β-gallium sesquioxide (C2/m), Al–Mg defect pair (Al(Ga)–Mg(Ga)), charge 0, spin 1/2, on the Ga site with 6 O at a mean 2.00 Å and the Ga site with 6 O at a mean 2.00 Å, about C1 symmetry, nucleus: Ga with 4 O at 1.81 to 1.93 Å, 1.93 Å from the atom with the most spin by DD-PBE0 on HSE06 geometries => CQ(⁶⁹Ga) 35.6 MHz, net spin within the atom's Voronoi cell -0.006 electrons
gallium mononitride, Fe–In defect pair (Fe(Ga)–In(Ga)), charge 0, spin 5/2, about Cs symmetry, nucleus: Ga with 4 N at 1.94 to 1.96 Å, 3.19 Å from the atom with the most spin, mean of 2 alike by r2SCAN on HSE06 geometries (remark: the sign means little, as η is near 1) => CQ(⁶⁹Ga) -2.17 MHz